Simulation summary

1. tetragonal GaMgY2 [No. 123]: DFT-r2SCAN ε_2 at 3 eV excluding the intraband (Drude) term 12, ε_2 at 5 eV excluding the intraband (Drude) term 5.1
2. orthorhombic PtNi3 [No. 47]: DFT-r2SCAN DOS(E_F) (with SOC) 1.21 per eV per atom, cohesive energy including spin-orbit coupling 4.76 eV atom⁻¹
3. tetragonal Sc5CSe4 [No. 139]: DFT-r2SCAN product of resistivity and electron mean free path along the least favourable axis 121 ×10⁻¹⁶ Ω m²
4. Rb2TbGaSi4O12 [C2/c]: DFT-r2SCAN effective mass of electrons 0.54 m0
5. BiMnF5 [C2/c]: r2SCAN+U (remark: elastically unstable) stiffness matrix element C46 -6.8 GPa
6. monoclinic HgCu2Rb2Cl6 [No. 12]: r2SCAN+rVV10 energy above the hull (EAH) 43 meV per atom, E_coh per atom 2.98 eV atom⁻¹, mass per unit volume 4.05 g/cc, energy of formation including the spin-orbit interaction -1.286 eV atom⁻¹
7. IrPt2B2 [C2/m]: DFT-r2SCAN Ir 5d projected DOS at the Fermi level (states/eV per Ir atom) 0.40, Pt 5d projected DOS at the Fermi level (states/eV per Pt atom) 0.29, B 2p projected DOS at the Fermi level (states/eV per B atom) 0.12
8. monoclinic PaCsSe2Cl [No. 11]: r2SCAN+rVV10 electron mass parallel to the b-axis 9.5 m0